Computed values

r2SCAN+rVV10 gives the band of the O-H stretch of OH bonded to Si (2 modes per cell) at the reacting site before the step O-H* + Si2Cl6 → O-Si(SiCl3)Cl2* + HCl (SiCl3 = trichlorosilyl) on amorphous SiO2 with 4.1 OH per nm² (1.5 nm² cell) (remark: not checked against measurements; one small patch, and a learned potential made the glass) an infrared intensity I⊥ (per cell, field perpendicular to the surface plane) of 65 km/mol.